{"compound": "bilayer with WS2 on top of GeBi2Te4", "method": "HSE06 with r2SCAN's spin-orbit shift", "calculated upper sheet's gap [eV]": 2.04}
{"compound": "bilayer with MgCl2 on top of Bi2Te2Se", "method": "HSE06 with r2SCAN's spin-orbit shift", "calculated upper sheet's gap [eV]": 7.44}